Calculated properties

YNiSi (Pnma), r2SCAN structure, axes b < a < c
functional: HSE06 + Boltzmann transport with a constant relaxation time
remark: the same calculation in r2SCAN missed its lab check on Hall coefficients for a constant mean free path; so anisotropic that a polycrystal's value can lie far from the mean
ordinary weak-field Hall coefficient at 295 K (negative if electron-like) (field along a): 5.71 ×10⁻¹⁰ m³/C
ordinary weak-field Hall coefficient at 295 K (negative if electron-like) (field along b): -0.969 ×10⁻¹⁰ m³/C
ordinary weak-field Hall coefficient at 295 K (negative if electron-like) (field along c): 3.33 ×10⁻¹⁰ m³/C
ordinary weak-field Hall coefficient at 295 K (negative if electron-like) (averaged over directions): 2.69 ×10⁻¹⁰ m³/C

Li3Pd (Fm-3m), r2SCAN structure
functional: PBEsol + Boltzmann transport with a constant relaxation time
remark: the same calculation in r2SCAN missed its lab check on Hall coefficients for a constant mean free path
ordinary weak-field Hall coefficient at 295 K (negative if electron-like): 0.461 ×10⁻¹⁰ m³/C

Zr3AlN (Cmcm), r2SCAN structure, axes a < c < b
functional: PBEsol + Boltzmann transport with a constant mean free path
remark: the same calculation in r2SCAN missed its lab check; so anisotropic that a polycrystal's value can lie far from the mean
ordinary weak-field Hall coefficient at 295 K (negative if electron-like) (field along a): 10.2 ×10⁻¹⁰ m³/C
ordinary weak-field Hall coefficient at 295 K (negative if electron-like) (field along b): 0.965 ×10⁻¹⁰ m³/C
ordinary weak-field Hall coefficient at 295 K (negative if electron-like) (field along c): -3.20 ×10⁻¹⁰ m³/C
ordinary weak-field Hall coefficient at 295 K (negative if electron-like) (averaged over directions): 2.64 ×10⁻¹⁰ m³/C

YAgSn (P63mc), r2SCAN structure
functional: LAK + Boltzmann transport with a constant mean free path
remark: the same calculation in r2SCAN missed its lab check; the mean Hall coefficient's sign depends on the scattering that is assumed; so anisotropic that a polycrystal's value can lie far from the mean
ordinary weak-field Hall coefficient at 295 K (negative if electron-like) (field along a): -33.8 ×10⁻¹⁰ m³/C
ordinary weak-field Hall coefficient at 295 K (negative if electron-like) (field along c): 7.87 ×10⁻¹⁰ m³/C
ordinary weak-field Hall coefficient at 295 K (negative if electron-like) (averaged over directions): -19.9 ×10⁻¹⁰ m³/C

half-Heusler ZrNiBi, r2SCAN structure
functional: LAK + Boltzmann transport with a constant mean free path
remark: the same calculation in r2SCAN missed its lab check
ordinary weak-field Hall coefficient at 295 K (negative if electron-like): -2.45 ×10⁻¹⁰ m³/C

LiPdGa2 (Fm-3m), r2SCAN structure
functional: r2SCAN + Boltzmann transport with a constant mean free path
remark: this method missed its lab check
ordinary weak-field Hall coefficient at 295 K (negative if electron-like): 1.33 ×10⁻¹⁰ m³/C

YIr4B4 (P42/n), r2SCAN structure
functional: HSE06 + Boltzmann transport with a constant mean free path
remark: the same calculation in r2SCAN missed its lab check; so anisotropic that a polycrystal's value can lie far from the mean
ordinary weak-field Hall coefficient at 295 K (negative if electron-like) (field along a): 8.87 ×10⁻¹⁰ m³/C
ordinary weak-field Hall coefficient at 295 K (negative if electron-like) (field along c): 36.4 ×10⁻¹⁰ m³/C
ordinary weak-field Hall coefficient at 295 K (negative if electron-like) (averaged over directions): 18.0 ×10⁻¹⁰ m³/C

TiRhSi (Pnma), r2SCAN structure, axes b < a < c
functional: LAK + Boltzmann transport with a constant relaxation time
remark: the same calculation in r2SCAN missed its lab check on Hall coefficients for a constant mean free path; a component's sign depends on the scattering that is assumed
ordinary weak-field Hall coefficient at 295 K (negative if electron-like) (field along a): 0.216 ×10⁻¹⁰ m³/C
ordinary weak-field Hall coefficient at 295 K (negative if electron-like) (field along b): 2.73 ×10⁻¹⁰ m³/C
ordinary weak-field Hall coefficient at 295 K (negative if electron-like) (field along c): 1.09 ×10⁻¹⁰ m³/C
ordinary weak-field Hall coefficient at 295 K (negative if electron-like) (averaged over directions): 1.34 ×10⁻¹⁰ m³/C

B2 ScPd, r2SCAN structure
functional: r2SCAN + Boltzmann transport with a constant relaxation time
remark: this method missed its lab check on Hall coefficients for a constant mean free path
ordinary weak-field Hall coefficient at 295 K (negative if electron-like): -0.374 ×10⁻¹⁰ m³/C

Rh4Pb5 (Fmmm), r2SCAN structure, axes a < b < c
functional: HSE06 + Boltzmann transport with a constant mean free path
remark: the same calculation in r2SCAN missed its lab check; a component's sign depends on the scattering that is assumed
ordinary weak-field Hall coefficient at 295 K (negative if electron-like) (field along a): 6.18 ×10⁻¹⁰ m³/C
ordinary weak-field Hall coefficient at 295 K (negative if electron-like) (field along b): -0.861 ×10⁻¹⁰ m³/C
ordinary weak-field Hall coefficient at 295 K (negative if electron-like) (field along c): 4.05 ×10⁻¹⁰ m³/C
ordinary weak-field Hall coefficient at 295 K (negative if electron-like) (averaged over directions): 3.12 ×10⁻¹⁰ m³/C

Zr4Al3 (P6/mmm), r2SCAN structure
functional: r2SCAN with spin–orbit coupling + Boltzmann transport with a constant relaxation time
remark: the same calculation in r2SCAN missed its lab check on Hall coefficients for a constant mean free path; may not be converged
ordinary weak-field Hall coefficient at 295 K (negative if electron-like) (field along a): 1.26 ×10⁻¹⁰ m³/C
ordinary weak-field Hall coefficient at 295 K (negative if electron-like) (field along c): 7.16 ×10⁻¹⁰ m³/C
ordinary weak-field Hall coefficient at 295 K (negative if electron-like) (averaged over directions): 3.22 ×10⁻¹⁰ m³/C

AlB2-type YB2 (P6/mmm)
functional: PBEsol + Boltzmann transport with electron-phonon scattering
remark: the same calculation in r2SCAN missed its lab check on Hall coefficients for a constant mean free path; the functionals disagree on the Hall coefficient's sign
ordinary weak-field Hall coefficient at 295 K (negative if electron-like) (field along a): 0.652 ×10⁻¹⁰ m³/C
ordinary weak-field Hall coefficient at 295 K (negative if electron-like) (field along c): -1.09 ×10⁻¹⁰ m³/C
ordinary weak-field Hall coefficient at 295 K (negative if electron-like) (averaged over directions): 0.072 ×10⁻¹⁰ m³/C

In5Bi3 (I4/mcm), r2SCAN structure
functional: LAK + Boltzmann transport with a constant relaxation time
remark: the same calculation in r2SCAN missed its lab check on Hall coefficients for a constant mean free path; without dispersion, so weakly bound layers or chains may lie too far apart; a component's sign depends on the scattering that is assumed; may not be converged
ordinary weak-field Hall coefficient at 295 K (negative if electron-like) (field along a): -6.44 ×10⁻¹⁰ m³/C
ordinary weak-field Hall coefficient at 295 K (negative if electron-like) (field along c): 0.798 ×10⁻¹⁰ m³/C
ordinary weak-field Hall coefficient at 295 K (negative if electron-like) (averaged over directions): -4.03 ×10⁻¹⁰ m³/C

Ni2AuSn4 (R-3m)
functional: r2SCAN + Boltzmann transport with electron-phonon scattering
remark: this method missed its lab check on Hall coefficients for a constant mean free path; so anisotropic that a polycrystal's value can lie far from the mean; may not be converged
ordinary weak-field Hall coefficient at 295 K (negative if electron-like) (field along a): 0.260 ×10⁻¹⁰ m³/C
ordinary weak-field Hall coefficient at 295 K (negative if electron-like) (field along c): 0.663 ×10⁻¹⁰ m³/C
ordinary weak-field Hall coefficient at 295 K (negative if electron-like) (averaged over directions): 0.394 ×10⁻¹⁰ m³/C
phonon-limited Hall mobility at 295 K (from the means over directions): 4.0 cm²/(V s)

LiRhSn4 (I4/mcm), r2SCAN structure
functional: r2SCAN + Boltzmann transport with a constant mean free path
remark: this method missed its lab check; a component's sign depends on the scattering that is assumed; may not be converged; the bands' parts of the mean Hall coefficient nearly cancel, so unequal scattering could change even its sign; so anisotropic that a polycrystal's value can lie far from the mean
ordinary weak-field Hall coefficient at 295 K (negative if electron-like) (field along a): -3.63 ×10⁻¹⁰ m³/C
ordinary weak-field Hall coefficient at 295 K (negative if electron-like) (field along c): 5.82 ×10⁻¹⁰ m³/C
ordinary weak-field Hall coefficient at 295 K (negative if electron-like) (averaged over directions): -0.481 ×10⁻¹⁰ m³/C

Y3PbC (Pm-3m), r2SCAN structure
functional: LAK + Boltzmann transport with a constant relaxation time
remark: the same calculation in r2SCAN missed its lab check on Hall coefficients for a constant mean free path
ordinary weak-field Hall coefficient at 295 K (negative if electron-like): -8.95 ×10⁻¹⁰ m³/C

Nb2Se (C2/m), r2SCAN structure, axes b < c < a
functional: PBEsol + Boltzmann transport with a constant relaxation time
remark: the same calculation in r2SCAN missed its lab check on Hall coefficients for a constant mean free path
ordinary weak-field Hall coefficient at 295 K (negative if electron-like) (averaged over directions): -6.24 ×10⁻¹⁰ m³/C

Mo5Ge3C (P63/mcm), r2SCAN structure
functional: r2SCAN + Boltzmann transport with a constant relaxation time
remark: this method missed its lab check on Hall coefficients for a constant mean free path; so anisotropic that a polycrystal's value can lie far from the mean
ordinary weak-field Hall coefficient at 295 K (negative if electron-like) (field along a): 0.526 ×10⁻¹⁰ m³/C
ordinary weak-field Hall coefficient at 295 K (negative if electron-like) (field along c): -4.66 ×10⁻¹⁰ m³/C
ordinary weak-field Hall coefficient at 295 K (negative if electron-like) (averaged over directions): -1.20 ×10⁻¹⁰ m³/C

Li2PtGa (F-43m), r2SCAN structure
functional: LAK + Boltzmann transport with a constant mean free path
remark: the same calculation in r2SCAN missed its lab check; the mean Hall coefficient's sign depends on the scattering that is assumed
ordinary weak-field Hall coefficient at 295 K (negative if electron-like): -0.272 ×10⁻¹⁰ m³/C

AuGa (Pnma), r2SCAN structure, axes b < a < c
functional: LAK + Boltzmann transport with a constant relaxation time
remark: the same calculation in r2SCAN missed its lab check on Hall coefficients for a constant mean free path; so anisotropic that a polycrystal's value can lie far from the mean
ordinary weak-field Hall coefficient at 295 K (negative if electron-like) (field along a): 0.294 ×10⁻¹⁰ m³/C
ordinary weak-field Hall coefficient at 295 K (negative if electron-like) (field along b): -0.899 ×10⁻¹⁰ m³/C
ordinary weak-field Hall coefficient at 295 K (negative if electron-like) (field along c): -0.215 ×10⁻¹⁰ m³/C
ordinary weak-field Hall coefficient at 295 K (negative if electron-like) (averaged over directions): -0.274 ×10⁻¹⁰ m³/C

PtHg2 (P4/mmm), r2SCAN structure
functional: HSE06 + Boltzmann transport with a constant mean free path
remark: the same calculation in r2SCAN missed its lab check; the lattice has imaginary phonons at 295 K in one or more functionals; the mean Hall coefficient's sign depends on the scattering that is assumed
ordinary weak-field Hall coefficient at 295 K (negative if electron-like) (field along a): 0.648 ×10⁻¹⁰ m³/C
ordinary weak-field Hall coefficient at 295 K (negative if electron-like) (field along c): 0.598 ×10⁻¹⁰ m³/C
ordinary weak-field Hall coefficient at 295 K (negative if electron-like) (averaged over directions): 0.631 ×10⁻¹⁰ m³/C

Pd3As (I-4), r2SCAN structure
functional: r2SCAN + Boltzmann transport with a constant relaxation time
remark: this method missed its lab check on Hall coefficients for a constant mean free path; the mean Hall coefficient's sign depends on the scattering that is assumed; so anisotropic that a polycrystal's value can lie far from the mean
ordinary weak-field Hall coefficient at 295 K (negative if electron-like) (field along a): 0.147 ×10⁻¹⁰ m³/C
ordinary weak-field Hall coefficient at 295 K (negative if electron-like) (field along c): 6.31 ×10⁻¹⁰ m³/C
ordinary weak-field Hall coefficient at 295 K (negative if electron-like) (averaged over directions): 2.20 ×10⁻¹⁰ m³/C

tetrapalladium sulfide (P-421c), r2SCAN structure
functional: r2SCAN + Boltzmann transport with a constant mean free path
remark: this method missed its lab check; the mean Hall coefficient's sign depends on the scattering that is assumed; the bands' parts of the mean Hall coefficient nearly cancel, so unequal scattering could change even its sign
ordinary weak-field Hall coefficient at 295 K (negative if electron-like) (field along a): 2.83 ×10⁻¹⁰ m³/C
ordinary weak-field Hall coefficient at 295 K (negative if electron-like) (field along c): -0.241 ×10⁻¹⁰ m³/C
ordinary weak-field Hall coefficient at 295 K (negative if electron-like) (averaged over directions): 1.81 ×10⁻¹⁰ m³/C

NbNiB (Cmcm), r2SCAN structure, axes c < a < b
functional: LAK + Boltzmann transport with a constant mean free path
remark: the same calculation in r2SCAN missed its lab check; the mean Hall coefficient's sign depends on the scattering that is assumed; so anisotropic that a polycrystal's value can lie far from the mean
ordinary weak-field Hall coefficient at 295 K (negative if electron-like) (field along a): -0.836 ×10⁻¹⁰ m³/C
ordinary weak-field Hall coefficient at 295 K (negative if electron-like) (field along b): 3.58 ×10⁻¹⁰ m³/C
ordinary weak-field Hall coefficient at 295 K (negative if electron-like) (field along c): -1.85 ×10⁻¹⁰ m³/C
ordinary weak-field Hall coefficient at 295 K (negative if electron-like) (averaged over directions): 0.298 ×10⁻¹⁰ m³/C

NaTl-type LiZn (Fd-3m), r2SCAN structure
functional: PBEsol + Boltzmann transport with a constant mean free path
remark: the same calculation in r2SCAN missed its lab check
ordinary weak-field Hall coefficient at 295 K (negative if electron-like): 0.505 ×10⁻¹⁰ m³/C

NaCu4Sb2 (R-3m), r2SCAN structure
functional: HSE06 + Boltzmann transport with a constant relaxation time
remark: the same calculation in r2SCAN missed its lab check on Hall coefficients for a constant mean free path; the mean Hall coefficient's sign depends on the scattering that is assumed; so anisotropic that a polycrystal's value can lie far from the mean; numerically unsure, as it hardly conducts in one direction
ordinary weak-field Hall coefficient at 295 K (negative if electron-like) (field along a): -0.257 ×10⁻¹⁰ m³/C
ordinary weak-field Hall coefficient at 295 K (negative if electron-like) (field along c): 4.68 ×10⁻¹⁰ m³/C
ordinary weak-field Hall coefficient at 295 K (negative if electron-like) (averaged over directions): 1.39 ×10⁻¹⁰ m³/C

Pd7Ga3 (C2/m), r2SCAN structure, axes b < c < a
functional: r2SCAN with spin–orbit coupling + Boltzmann transport with a constant mean free path
remark: the same calculation in r2SCAN missed its lab check; so anisotropic that a polycrystal's value can lie far from the mean
ordinary weak-field Hall coefficient at 295 K (negative if electron-like) (averaged over directions): 0.396 ×10⁻¹⁰ m³/C

YPd2Ga (Pnma), r2SCAN structure, axes c < b < a
functional: r2SCAN with spin–orbit coupling + Boltzmann transport with a constant mean free path
remark: the same calculation in r2SCAN missed its lab check
ordinary weak-field Hall coefficient at 295 K (negative if electron-like) (field along a): 1.60 ×10⁻¹⁰ m³/C
ordinary weak-field Hall coefficient at 295 K (negative if electron-like) (field along b): 3.56 ×10⁻¹⁰ m³/C
ordinary weak-field Hall coefficient at 295 K (negative if electron-like) (field along c): 4.10 ×10⁻¹⁰ m³/C
ordinary weak-field Hall coefficient at 295 K (negative if electron-like) (averaged over directions): 3.09 ×10⁻¹⁰ m³/C

HfPtSi (Pnma), r2SCAN structure, axes b < a < c
functional: r2SCAN + Boltzmann transport with a constant relaxation time
remark: this method missed its lab check on Hall coefficients for a constant mean free path; its Fermi surface is small, so slight doping could change this greatly; the mean Hall coefficient's sign depends on the scattering that is assumed
ordinary weak-field Hall coefficient at 295 K (negative if electron-like) (field along a): -125 ×10⁻¹⁰ m³/C
ordinary weak-field Hall coefficient at 295 K (negative if electron-like) (field along b): 53.6 ×10⁻¹⁰ m³/C
ordinary weak-field Hall coefficient at 295 K (negative if electron-like) (field along c): 27.8 ×10⁻¹⁰ m³/C
ordinary weak-field Hall coefficient at 295 K (negative if electron-like) (averaged over directions): -14.4 ×10⁻¹⁰ m³/C

Sc3Ni2Si3 (Cmcm), r2SCAN structure, axes a < b < c
functional: r2SCAN + Boltzmann transport with a constant relaxation time
remark: this method missed its lab check on Hall coefficients for a constant mean free path
ordinary weak-field Hall coefficient at 295 K (negative if electron-like) (field along a): -5.31 ×10⁻¹⁰ m³/C
ordinary weak-field Hall coefficient at 295 K (negative if electron-like) (field along b): 4.80 ×10⁻¹⁰ m³/C
ordinary weak-field Hall coefficient at 295 K (negative if electron-like) (field along c): 10.0 ×10⁻¹⁰ m³/C
ordinary weak-field Hall coefficient at 295 K (negative if electron-like) (averaged over directions): 3.17 ×10⁻¹⁰ m³/C

CsCl-type MgHg, r2SCAN structure
functional: LAK + Boltzmann transport with a constant relaxation time
remark: the same calculation in r2SCAN missed its lab check on Hall coefficients for a constant mean free path; the mean Hall coefficient's sign depends on the scattering that is assumed
ordinary weak-field Hall coefficient at 295 K (negative if electron-like): -0.014 ×10⁻¹⁰ m³/C

Ca5Au2 (C2/c), r2SCAN structure, axes b < c < a
functional: HSE06 + Boltzmann transport with a constant mean free path
remark: the same calculation in r2SCAN missed its lab check; the mean Hall coefficient's sign depends on the scattering that is assumed
ordinary weak-field Hall coefficient at 295 K (negative if electron-like) (averaged over directions): -1.57 ×10⁻¹⁰ m³/C